Q: What does r²SCAN give for interstitial O in a-InGaZnO4 at a reduced density of 5.24 g/cm³ (site relaxing to an O–O peroxide dimer in the 0 charge state, with neighbors Ga at 1.86 Å and In at 2.18 Å on one end, Zn at 2.02 Å and In at 2.18 Å on the other) (remark: a learned potential made the glass; not checked against measurements, and a related check on crystals missed; a single hole may be bound too weakly; one site in one model)?
A: The (0/-1) level's depth below the conduction band minimum is 0.54 eV, the (-1/-2) level's depth below the conduction band minimum is 0.93 eV, the (0/-1) level relative to the valence band maximum is 0.81 eV and the (-1/-2) level relative to the valence band maximum is 0.42 eV.

Q: What does r2SCAN + Boltzmann transport with a constant mean free path give for Hf2CuSi4 (Cmcm) (r²SCAN geometry, c < a < b setting) (remark: this method missed its lab check; a component's sign depends on the scattering that is assumed; so anisotropic that a polycrystal's value can lie far from the mean)?
A: The ordinary R_H at 295 K (H ∥ a, low-field limit, negative if electron-like) is 9.82 ×10⁻¹⁰ m³/C, the ordinary R_H at 295 K (H ∥ b, low-field limit, negative if electron-like) is 0.176 ×10⁻¹⁰ m³/C, the ordinary weak-field Hall coefficient at 295 K with the field along the c axis (negative for electron-like carriers) is 7.67 ×10⁻¹⁰ m³/C and the direction-averaged ordinary low-field Hall coefficient R_H at 295 K (negative for electrons) is 5.89 ×10⁻¹⁰ m³/C.

Q: What does r²SCAN give for an ordered alloy formed by replacing 1 out of every 4 Al atoms with B in aluminum nitride (P6_3mc) (wurtzite phase, neutral Al3BN4 cell with P3m1 symmetry, B ordered in complete (0001) layers, under uniaxial tensile stress along [0001])?
A: The separation of the aluminum–nitrogen neighbours most extended by the load at 0% applied tensile strain is 1.896 angstrom, the separation of the aluminum–nitrogen neighbours most extended by the load at 1% applied tensile strain is 1.907 angstrom, the separation of the aluminum–nitrogen neighbours most extended by the load at 2.5% applied tensile strain is 1.927 angstrom, the separation of the aluminum–nitrogen neighbours most extended by the load at 5% applied tensile strain is 1.965 angstrom, the separation of the aluminum–nitrogen neighbours most extended by the load at 7.5% applied tensile strain is 2.013 angstrom and the separation of the aluminum–nitrogen neighbours most extended by the load at 10% applied tensile strain is 2.074 angstrom.

Q: What does PBEsol on HSE06 geometries give for the model's 8 O atoms bonded to two In and one Al in the amorphous Al2O3 in a stack of Al2O3 on the In-terminated InAs(001) surface (remark: atoms' shifts narrowly missed their lab check; one small model of the interface)?
A: The average initial-state oxygen 1s core-level binding energy shift with respect to the mean line position within the amorphous Al2O3 is 0.26 eV, the minimum O 1s binding-energy shift in the initial-state approximation, referenced to the mean line inside the amorphous Al2O3 layer is -0.26 eV and the max initial-state ΔE_B(O 1s) relative to the average E_B inside the amorphous Al2O3 is 0.67 eV.

Q: What does rev-vdW-DF2//r2SCAN+rVV10 give for the reaction O-H* + RuCpEt(CO)2 → O-Ru(C5H5)(CO)2* + C2H6 (RuCpEt(CO)2 = dicarbonyl(cyclopentadienyl)(ethyl)ruthenium) on amorphous SiO2 film surface with an areal OH density of 4.1/nm² (slab cell with a surface area of 1.45 nm²) (remark: r2SCAN+rVV10 missed its lab check on barriers; an approximate top, which may be no true saddle; one patch of a glass that a learned potential made; the slab has a lower form)?
A: The barrier height measured from the adsorbed state is 1.11 eV and the ΔE‡ relative to the separated reactants is 0.14 eV.

Task: estimate the HSE06 on r2SCAN geometries result for an O atom (bonded to 2 In and 1 Ga at 1.83 to 2.14 Å) in amorphous indium gallium zinc oxide with an atomic ratio of In:Ga:Zn = 4:2:3 (quenched, defect-free, sample ID 5) (remark: such values missed their lab check; a learned potential made the glass).
Answer: electric quadrupole coupling constant C_Q of the O-17 nucleus 3.98 MHz

Task: estimate the r2SCAN+rVV10 result for polar orthorhombic (Pca21) ZrO2 with In on 6.25% of the cation sites and compensating vacancies on 1.56% of the O sites (stress-free, one quasi-random Zr30In2O63 cell, uniform polarization reversal with oxygen crossing the cation planes, through Pbcm).
Answer: transition-state volume per cation 33.40 Å^3 and computed energy gap (at the transition state) 3.78 eV

Task: estimate the r²SCAN result for an O atom (bonded to 2 In and 2 Zn at 1.96 to 2.21 Å) in amorphous indium gallium zinc oxide with an atomic ratio of In:Ga:Zn = 5:1:6 (quenched, defect-free, sample ID 1) (remark: such values missed their lab check; a learned potential made the glass).
Answer: electric quadrupole coupling constant C_Q of the O-17 nucleus -1.86 MHz and asymmetry parameter η of the electric field gradient tensor 0.15

Q: What does ωB97M-V//ωB97X-D3(BJ) give for the ionizing collision of an electron with a free ZrI3 molecule producing ZrI2 + I⁺ + 2e (remark: not checked against measurements; includes a large, rough spin-orbit shift)?
A: The 0 K thermochemical limit for the reaction is 13.92 eV.

Task: estimate the PBE0-D3(BJ)//ωB97X-D3(BJ) result for the gas-phase dissociation ZrCl4(PMe3) → ZrCl4 + PMe3 (remark: not checked against measurements).
Answer: bond dissociation energy D_0 1.11 eV

Task: estimate the r2SCAN+rVV10 result for polar orthorhombic (Pca21) ZrO2 with Ti on 12.5% of the cation sites ((001) film, +2% biaxial strain, one Zr28Ti4O64 SQS) (remark: the polar phase is strongly distorted).
Answer: density 5.679 g/cc and effective polar-mode frequency 243 cm^-1

Q: What does LAK on r2SCAN geometries give for an O atom (bonded to 1 Ga and 3 Zn; 2.81 Å from the defect) at an O vacancy holding one H (charge +1; as H on metal; the missing O was bonded to 1 Ga and 3 Zn; nearest metals Zn at 1.5 Å, Zn at 2.1 Å, Zn at 2.1 Å, Ga at 2.4 Å and Zn at 3.4 Å) in amorphous Ga-Zn-O with Ga:Zn = 1:5 (remark: such values missed their lab check; a learned potential made the glass)?
A: The electric quadrupole coupling constant C_Q of the O-17 nucleus is -3.37 MHz.